Calculated properties

(101) surface of α-cristobalite SiO<sub>2</sub> with 4.9 Q³ silanols/nm², band of the Ga-O stretch of O bonded to Ga and Hf (the higher in wavenumber of 2 such; one mode per cell) at the reacting site after the step Hf-O-H* + GaMe3 → Hf-O-GaMe2* + CH4 (earlier: HfCl4 binds at O-H and loses Cl as HCl, then H2O replaces the grafted group's Cl with OH, releasing HCl (three times)), 1.6 nm² supercell by PBEsol (remark: the product may have lower forms) → average length of the bonds undergoing the stretching vibration 1.926 angstrom